First-principles data

Calculations on Ir2RhPt in Pmm2 with PBEsol yield a bulk elastic modulus of 338 GPa.